compound, case, method, remark, charge state stable for all Fermi levels in the Si band gap [e]
Si dangling bond (backed by three O) with added F near the interface of SiO2 on Si(110), "4.3 Å deep in a-SiO2, measured from interface 2", HISS, one site in one model; shallow levels aren't counted; a lower structure may be missing, 0.00